Simulation summary

Calculations on one triplet O2 molecule in amorphous-phase Na2Si2O5 (at one cell's bottleneck, in a ring of 3 Na, 3 Si and 6 O atoms, centred 1.8 Å from the nearest atom of the undisturbed glass, closest contact O to Na 2.35 Å) with PBE0-D3(BJ) on r2SCAN+rVV10 geometries (remark: not checked against measurements; a learned potential made the glass; bonds of the glass change; the search can miss sites where the gas takes an electron or reacts; one of the path's saddles is unconfirmed, so the barrier may be too low) yield an overall permeation barrier along the optimal minimum-energy path (MEP) through the glass, referenced to the isolated gas species of 0.99 eV and an ETS − E_min for diffusion (TS: highest point of the easiest path through the glass, min: lowest-energy site) of 0.87 eV.

Calculations on the dissociation step *HCOOH → *HCO + *OH on O/Ru(0001) with 5.9 O atoms per nm² already on the surface (surface cell area 1.02 nm²) with RPBE//rev-vdW-DF2 (remark: the barrier may be too high, as the path starts above the reactants' lowest state) yield an energy barrier for the surface reaction from the adsorbed initial state of 1.16 eV, an Ea of the reverse step, with the products adsorbed apart as the reference of 0.67 eV and a change in transition-state energy from the clean surface, with both energies relative to the gas of 0.52 eV.

Calculations on gaseous W(CO)4(thf) (name: tetracarbonyl(tetrahydrofuran)tungsten) with binary-encounter-Bethe (BEB) theory on G0W0 levels//ωB97X-D3(BJ) (remark: not checked against measurements) yield a 50 eV total electron ionisation (EI) cross-section of 29.2 Å², a 70 eV total electron ionisation (EI) cross-section of 31.4 Å², a 100 eV total electron ionisation (EI) cross-section of 31.1 Å², a 200 eV total electron ionisation (EI) cross-section of 25.5 Å², a 500 eV total electron ionisation (EI) cross-section of 15.4 Å² and a 1000 eV total electron ionisation (EI) cross-section of 9.41 Å².

With HSE06 on r2SCAN geometries, we obtain for an O atom (bonded to 1 In and 2 Ga at 1.83 to 2.10 Å) in amorphous In-Ga-Zn-O (In:Ga:Zn = 2:3:1) (pristine, quenched model 4) (remark: such values missed their lab check; a learned potential made the glass) a ¹⁷O quadrupolar coupling constant C_Q of 5.88 MHz.

Calculations on the band of the antisymmetric deformation of CH3 bonded to three Mo (mixed with the umbrella of CH3 bonded to three Mo; the lower in wavenumber of 2 such; one mode per cell) at the reacting site after the step NMe2* → NMe* + CH3* (earlier: NMe2 is adsorbed alone) on bare Mo(110) (1.1 nm² cell) with rev-vdW-DF2 (remark: not checked against measurements; the product may have lower forms) yield an out-of-plane IR intensity per cell of 4.7 km/mol.

Calculations on N on Se's site next to O on Se's site in 2H-WSe2 (space group P63/mmc) (2H polytype, at the measured lattice, charge -1, C3v symmetry, local vibrational mode: the highest of 5, shared by the defect's N and O) with RPBE yield a harmonic vibrational wavenumber of 677 cm^-1.

Calculations on a C atom (bonded to O and Co, and to Co of the surface) of intact adsorbed Co2(CO)8 on clean CoSi2(111) surface with Si–Co–Si trilayer termination (θ = 0.91 nm⁻²) with r2SCAN ΔSCF on r2SCAN+rVV10 geometries (remark: not checked against measurements; at best metastable, as a reacted form is lower) yield a core-level C 1s binding-energy shift (relative to C bonded to O and Co in gaseous Co2(CO)8, a mean over 6 such atoms, after adding the adsorbate-free surface's work function) of -3.51 eV, an initial-state part of the C 1s shift (relative to C bonded to O and Co in gaseous Co2(CO)8, a mean over 6 such atoms, after adding the adsorbate-free surface's work function) of 0.15 eV and a final-state (screening) part of the C 1s shift (relative to C bonded to O and Co in gaseous Co2(CO)8, a mean over 6 such atoms, after adding the adsorbate-free surface's work function) of -3.66 eV.

With HSE06 on r2SCAN geometries, we obtain for a Zn atom (neighbours O at 1.98, 1.99, 2.07 and 2.30 Å; H at 1.65 Å; nearest metal Zn at 2.61 Å; 1.65 Å from the defect) at interstitial H (charge -1; as H on metal; nearest metals Zn at 1.7 Å, Zn at 1.7 Å, Ga at 2.9 Å, Zn at 3.1 Å and Ga at 3.4 Å) in amorphous In-Ga-Zn-O (In:Ga:Zn = 1:3:6) (remark: such values missed their lab check; a learned potential made the glass; usually not the lowest form at this charge) an electric quadrupole interaction constant C_Q(⁶⁷Zn) of -18.0 MHz and a quadrupolar asymmetry of 0.71.

With r2SCAN, we obtain for an O atom (bonded to 4 In at 2.14 to 2.29 Å) in amorphous oxide of In and Zn in the atomic ratio 5:1 (pristine, quenched model 3) (remark: such values missed their lab check; a learned potential made the glass) a ¹⁷O quadrupolar coupling constant C_Q of 1.62 MHz and a quadrupolar asymmetry of 0.07.

With r2SCAN with half a core hole, we obtain for the O atom (of those within 4 Å) whose 1s level changes most at an O vacancy (charge +2) in amorphous In-Ga-Zn-O (In:Ga:Zn = 3:1:1) (remark: such values missed their lab check; a learned potential made the glass; some sites aren't minima in HSE06; some sites include a lasting rearrangement of the glass) a standard deviation (1σ) of the O K-edge absorption centroid shift over 34 sites of 0.19 eV, a mean O K-edge center-of-mass shift with respect to the defect-free structure at the same site, 5 sites bonded to 2 In, 1 Ga and 1 Zn of -0.22 eV, a shift of the O K-edge absorption centroid relative to the same atom without the defect, mean over the 4 sites bonded to 3 In of -0.21 eV, a shift of the O K-edge absorption centroid relative to the same atom without the defect, mean over the 4 sites bonded to 4 In of -0.30 eV and a mean O K-edge center-of-mass shift with respect to the defect-free structure at the same site, 5 sites bonded to 1 In, 1 Ga and 1 Zn of -0.16 eV.

With HSE06-D3(BJ)//r2SCAN+rVV10, we obtain for the reaction Ga (adatom) + As (top layer) → Ga (top layer) + As (adatom) (an adatom's exchange into the top layer) on clean Si(001)-(2×1) with its surface layer replaced by As (2.36 nm² surface cell) (remark: not checked against measurements) an energy barrier of 1.64 eV and a reverse barrier of 1.23 eV.

Calculations on interstitial Ir in β-Si3N4 (space group P63/m) (charge -2, spin 1/2, about C3h symmetry) with PBEsol on HSE06 geometries (remark: this charge is never the stable one) yield a sum of Ir atomic spin populations of 0.35 electrons, a sum of N atomic spin populations of 0.50 electrons and a sum of Si atomic spin populations of 0.14 electrons.

Calculations on an O atom (neighbours Zn at 1.97 Å (which has 4 O), In at 2.15 Å (4 O), In at 2.22 Å (6 O), In at 2.34 Å (6 O); 2.69 Å from the defect) at an O vacancy (charge +2; the missing O was bonded to 3 In; nearest metals In at 2.0 Å, In at 2.5 Å, In at 3.4 Å, In at 3.5 Å and In at 3.7 Å) in amorphous In-Zn oxide (In:Zn = 2:1) with r2SCAN (remark: such values missed their lab check; a learned potential made the glass; the sign means little, as η is near 1) yield a ¹⁷O quadrupolar coupling constant C_Q of 3.87 MHz and a quadrupolar asymmetry of 0.97.

Calculations on BAs (F-43m) with C on 6.25% of the B sites (2.3×10²¹ cm⁻³) (periodic array of neutral dopants, at the undoped r2SCAN lattice, no spin-orbit coupling) with LAK on r2SCAN geometries (remark: not checked against measurements; the band is ill-defined at some k-points; the Fermi level is uncertain) yield an EF − EC of 0.398 eV.

With r2SCAN, we obtain for an O atom (bonded to 4 Zn; 3.18 Å from the defect) at an O vacancy with one H 3.9 Å away (charge -1; as H on metal; the missing O was bonded to 1 In and 3 Zn; the metals nearest to the vacant site are Zn at 1.5 Å, Zn at 1.7 Å, Zn at 1.8 Å, Zn at 2.6 Å and Zn at 2.9 Å) in amorphous oxide of In and Zn in the atomic ratio 1:3 (remark: such values missed their lab check; a learned potential made the glass; metals trap two of the electrons, and in HSE06 such forms are almost never as stable as charge +1) a ¹⁷O quadrupolar coupling constant C_Q of 2.09 MHz and a quadrupolar asymmetry of 0.15.

Calculations on an O atom (neighbours Ga at 1.84 Å (which has 4 O), Ga at 1.89 Å (5 O), Ga at 1.97 Å (5 O); H at 2.25 Å; 2.24 Å from the defect) at interstitial H (charge -1; as H on metal; nearest metals Ga at 1.5 Å, Ga at 2.4 Å, Ga at 3.1 Å, Ga at 3.2 Å and Ga at 3.3 Å) in Ga2O3 with an amorphous structure with r2SCAN (remark: not checked against measurements; a learned potential made the glass; usually not the lowest form at this charge; without the cell's charged background, about 0.2 eV higher per unit of positive charge; with the core hole its sign may differ) yield an initial-state O 1s core-level shift (CLS) from the mean O binding energy in the defect-free film of -0.57 eV and an initial-state O 1s core-level binding energy shift relative to the same atom in the defect-free structure of -1.16 eV.

Calculations on the band of the O-H stretch of weakly hydrogen-bonded OH bonded to Si (one mode per cell) at the reacting site after the step O-H* + O-Ru(EtCp)* → (O)2Ru* + EtCpH (earlier: Ru(EtCp)(dmpd) binds at O-H and loses dmpd as Hdmpd; dmpd = 2,4-dimethylpentadienyl) on amorphous SiO2 surface carrying 4.1 × 10¹⁴ OH/cm² (cell area 1.5 nm²) with r2SCAN+rVV10 (remark: not checked against measurements; one small patch, and a learned potential made the glass; the product may have lower forms) yield an out-of-plane IR intensity per cell of 57 km/mol.

Calculations on O on C's site next to Sc on Si's site in 4H-SiC (space group P63mc) (on the hexagonal site of C and the quasi-cubic site of Si, net spin 0 μB at charge +1 and 1 μB at charge 0) with HSE06 (remark: from an extrapolated curve; such values missed their lab check) yield a Franck–Condon shift dFC in charge state 0, from the geometry of charge state +1 of 0.87 eV and a S (q = 0, from the q = +1 geometry) of 21.

With r2SCAN on r2SCAN+rVV10 geometries, we obtain for an Al atom (bonded to O and 2 C, and to O of the surface) of intact adsorbed AlMe2(OiPr) on clean (001)-oriented monoclinic HfO2 surface (θ = 0.95 nm⁻²) (remark: the surface is metastable, as it has a lower form; at best metastable, as a reacted form is lower; a bond of the surface opens) a ground-state partial charge on Al from Bader analysis of 2.37 e, a Q_Bader of Al (final state, incl. core-hole charge) of 2.57 e and a gain in QTAIM electron population of the adsorbate due to the core hole (exaggerates the charge transfer) of 0.22.

Calculations on the band of the Ga-O stretch of O bonded to Ga and Si (mixed with the Si-O stretch of O bonded to Ga and Si; symmetric Si-C stretch of CH3 bonded to Si; one mode per cell) at the reacting site after the step O-H* + SiMe3(NMe2) → O-SiMe3* + HNMe2 on amorphous InGaZnO4 surface carrying 6.9 × 10¹⁴ OH/cm² (cell area 1.2 nm²) with r2SCAN+rVV10 (remark: one small patch, and a learned potential made the glass; the product may have lower forms) yield an average length of the stretching bonds of 1.778 Å, a longitudinal interatomic force constant (Cartesian IFC) of the bond of 19.3 eV/Å² and a weight of the assigned motion in the band of 47 %.

Calculations on a Ga atom (bonded to 5 O; 3.34 Å from the defect) at an O vacancy holding one H (charge -1; as H on metal; the missing O was bonded to 1 In and 3 Ga; nearest metals Ga at 1.7 Å, Ga at 1.9 Å, Ga at 2.2 Å, In at 2.5 Å and Ga at 3.4 Å) in amorphous oxide of In and Ga in the atomic ratio 1:2 with r2SCAN (remark: not checked against measurements; a learned potential made the glass; it may ionize in a larger cell; metals trap two of the electrons, and in HSE06 such forms are almost never as stable as charge +1; without the cell's charged background, about 0.2 eV higher per unit of positive charge; with the core hole its sign may differ) yield an initial-state Ga 1s core-level shift (CLS) from the mean Ga binding energy in the defect-free film of -0.48 eV and an initial-state Ga 1s core-level binding energy shift relative to the same atom in the defect-free structure of 0.13 eV.

Calculations on the reaction W(C6H6)2(g) + 6 O2(g) → W(s) + 12 CO(g) + 6 H2(g) with r2SCAN+rVV10//rev-vdW-DF2 (remark: this method missed its lab check, putting depositions too far uphill) yield a ΔEel for the reaction of -10.08 eV, a free energy change of the reaction at 200 °C, 1 bar of each gas of -19.58 eV, a free energy change of the reaction at 300 °C, 1 bar of each gas of -21.24 eV and a free energy change of the reaction at 400 °C, 1 bar of each gas of -22.90 eV.

With RPBE on r2SCAN geometries, we obtain for the recoil ejection of ZrF from the surface of fluorinated monoclinic ZrO2(-111), with 18.0 F per nm² (kick along the outward normal to the group ZrF as a whole with ligands that it shared with its neighbours, which has 3 Zr-O, 3 Zr-F and 1 F-Zr bonds to the surface and whose Zr lies 2.30 Å below the highest atom, 1.33 nm² cell at 0 K) (remark: not checked against measurements) an unrelaxed removal energy of neutral ZrF (all atoms fixed) of 16.36 eV.

Calculations on the surface reaction CH3C* → CH2C* + H* over θ-CuAl2(101) (Al/Cu termination) with optB88-vdW//rev-vdW-DF2 (remark: the same calculation in rev-vdW-DF2 missed its lab check) yield an energy barrier for the surface reaction from the adsorbed initial state of 1.09 eV.

Calculations on the reaction S(g) → S(surface) on initially bare ZrN(100), after adsorbing 2.4 S per nm² (0.84 nm² cell) with RPBE//r2SCAN+rVV10 (remark: not checked against measurements) yield a mean ΔE_rxn from zero up to this coverage of -4.17 eV.

With HSE06, we obtain for interstitial O near the interface of Al2SiO5 on GaN(0001) (0.4 Å into the amorphous Al2SiO5 from interface 2, the N face, (000-1), of GaN against Al2SiO5, bonded to 1 H + 1 N at charge 0, bonded to 2 Al at charge -2) (remark: one site in one model; the defect moves or rebonds away from this site) a total spin magnetisation in charge state 0 of 0.00 Bohr magnetons, a shortest bond length of the O atom, to H, charge state 0 of 0.983 Å and an intrinsic atomic orbital charge, O atom, q = 0 of -0.45 e.

Calculations on an In atom (in CH3In; bonded to C, and to 3 O of the surface) of the adsorbed product of the step O-H* + O-InMe2* → (O)2InMe* + CH4 (earlier: InMe3 binds at O-H and loses Me as CH4) on hydroxylated wurtzite ZnO(0001), with 5.6 bridging OH per nm² (coverage 0.92 per nm²) with HSE06 ΔSCF on r2SCAN+rVV10 geometries (remark: not checked against measurements; the slab has an unscreened polarization field; the product may have lower forms) yield an In 3d5/2 CLS w.r.t. In bound to 3 C in gaseous Me3In of -2.82 eV.

With r2SCAN-D4/SMD//B3LYP-D4, we obtain for the aqueous oxidation of the Si-Si bond of Si(SiH3)3-SiH3 (a cluster model of silicon) by H2SO5 (3 further explicit waters, etchant at 1 mol/L, its parts already together, one-step oxidation) (remark: this method missed its lab check) a Gibbs free energy of association of the separated reactants into the reactant complex at 25 °C of 36.7 kJ/mol, a ΔG‡ (separated-reactant reference), 2 Si-O bonds form while Si-Si and O-O break and 2 H transfer, 25 °C of 92.7 kJ/mol and a Gibbs free energy of the product complex relative to the separated reactants at 25 °C of -427.6 kJ/mol.

With HSE06, we obtain for a defect pair of O-site N and Ti-site Y in anatase TiO2 (space group I41/amd) (charge +1, spin 1/2, about Cs symmetry, nucleus: Y with 5 O at 2.12 to 2.26 Å and 1 N at 2.42 Å, part of the defect, 2.42 Å from the atom with the most spin) a net spin within the atom's Voronoi cell of 0.004 electrons, an integrated s spin density inside the atomic PAW sphere of -0.001 electrons, a spin-up minus spin-down p occupation in the atom's PAW sphere of -0.002 electrons, an integrated d spin density inside the atomic PAW sphere of 0.002 electrons and a Nf↑ − Nf↓ in the atom's PAW sphere of 0.001 electrons.

Calculations on an O atom (bonded to 2 In, 1 Ga and 1 Zn; 3.22 Å from the defect) at interstitial H (charge -1; as H on metal; nearest metals Zn at 1.8 Å, In at 1.8 Å, In at 2.7 Å, Zn at 3.3 Å and Zn at 3.3 Å) in amorphous In-Ga-Zn-O (In:Ga:Zn = 3:2:1) with LAK on r2SCAN geometries (remark: such values missed their lab check; a learned potential made the glass; usually not the lowest form at this charge; the sign means little, as η is near 1) yield a ¹⁷O quadrupolar coupling constant C_Q of -2.17 MHz.

With optB88-vdW//rev-vdW-DF2, we obtain for the reaction Rh(PF3)* → Rh* + PF3* on Si-terminated MnP-type RhSi(011) (axes b < a < c) precovered with 15.2 Si per nm² (surface cell area 1.58 nm²) (remark: this method puts whole depositions too far uphill) a reaction energy for separately adsorbed reactants and products of 1.42 eV.

Calculations on in-plane diffusion of Ti in the Σ = 7 (321)[-111] symmetric tilt grain boundary of Ir (fcc) with PBEsol (remark: the same calculation in r2SCAN missed its lab check) yield an energy of Ti in the substitutional position above its ground-state configuration there of 0.00 eV and an energy of the Ti–vacancy pair on the Ir lattice sites above the Ti ground-state configuration there of 1.24 eV.